- mercury cadmium selenide (HgCdSe2) [#186]: DFT-PBEsol volume 28.7 Å³ per atom
- AlB2-type B2Nb, +1.5% uniaxial strain along [1-100]: SCAN volume 9.4 Å³ per atom
- ScBAl2N4 [Pm]: rev-vdW-DF2 computed band gap 3.06 eV
- Ba2Ti2Fe2As4O [I4/mmm], +1.2% biaxial strain in the (001) plane: CHGNet 0.3.0 (machine-learned potential) energy relative to the unstrained cell 1.631 meV/atom, mean in-plane stress, positive in tension 0.946 GPa